First-principles data

* zinc-blende Ge0.5Si0.5, S-for-Ge substitution (S_Ge), ordered structure, neutral charge state: HSE06 (partly with r²SCAN force constants) + T-matrix and Boltzmann transport (remark: the same calculation in r2SCAN missed its lab check; rough, as its electronic state depends on the k-points; the real, disordered material conducts heat much less well; rough, as a distortion around the defect is nearly unstable; the force constants are rough) defect density threshold for 10% suppression of κph at T = 300 K 3.2e+17 per cm³, defect density threshold for 50% suppression of κph at T = 300 K 8.6e+18 per cm³